Computed values

| Formula | Symmetry | Functional | V/N [Å3/atom] |
|---|---|---|---|
| CoTiAs2O6 | P2_1/c | r2SCAN+U | 11.1 |